Simulation summary

## PbFI, isolated sheet, in-plane uniaxial ε = +2%, ⊥ shortest lattice translation
hybrid DFT (HSE06) results
remark: without LO-TO splitting
ω_max(Γ): 328 cm⁻¹

## NaReO4 (space group I41/amd)
DFT (PBEsol) results
remark: without LO-TO splitting
ω_max(Γ): 993 cm⁻¹

## Ti3AsO2 (space group P-3m1)
hybrid DFT (HSE06) results
remark: without LO-TO splitting
ω_max(Γ): 440 cm⁻¹

## Ca2OS (space group Pmmn)
CHGNet 0.3.0 (machine-learned potential) results
remark: without LO-TO splitting
ω_max(Γ): 359 cm⁻¹

## SrPdIn (space group P-62m)
hybrid DFT (HSE06) results
remark: without LO-TO splitting
ω_max(Γ): 142 cm⁻¹

## InGaAs2 (space group P3m1), lattice fixed to that of InGaSb2
DFT (r2SCAN) results
remark: without LO-TO splitting
ω_max(Γ): 180 cm⁻¹

## In2CuAu3Sn3 (space group P3m1)
DFT (PBEsol) results
remark: without LO-TO splitting
ω_max(Γ): 169 cm⁻¹

## FePd4Pt4 (space group C2/m)
PET-OMat-S (machine-learned potential) results
remark: without LO-TO splitting
ω_max(Γ): 197 cm⁻¹

## In5N3As2 (space group R3m)
PET-OMat-S (machine-learned potential) results
remark: without LO-TO splitting
ω_max(Γ): 509 cm⁻¹

## InCrGaF6 (space group C2)
DFT (PBEsol) results
remark: without LO-TO splitting
ω_max(Γ): 499 cm⁻¹

## ScAl2P6 (space group P6/mmm)
MACE-MPA-0 (machine-learned potential) results
remark: doubtful: it relaxed to a cell whose proportions differ from the given one's by over 8%; without LO-TO splitting
ω_max(Γ): 368 cm⁻¹

## PbCdSn2Se4 (space group P2/m)
PET-OMAD-S (machine-learned potential) results
remark: without LO-TO splitting
ω_max(Γ): 146 cm⁻¹

## C5H5N3O (space group P-1)
r²SCAN+D3(BJ) results
remark: without LO-TO splitting
ω_max(Γ): 3589 cm⁻¹

## SrIr2Si2 (space group I4/mmm)
PET-OMAD-S (machine-learned potential) results
remark: without LO-TO splitting
ω_max(Γ): 394 cm⁻¹

## In2GaYN4 (space group Amm2)
PET-OMat-S (machine-learned potential) results
remark: without LO-TO splitting
ω_max(Γ): 616 cm⁻¹

## FeB2 (space group P6/mmm)
MACE-MPA-0 (machine-learned potential) results
remark: without LO-TO splitting
ω_max(Γ): 913 cm⁻¹